Ge-doped Σ3 (111)[1$\bar{1}$0] symmetric tilt grain boundary of fcc Rh, one solute per 0.75 nm² of boundary area
functional: RPBE
remark: the same calculation in r2SCAN missed its lab check
energy change on moving the solute from a substitutional site in bulk Rh to the most stable segregation site: -0.05 eV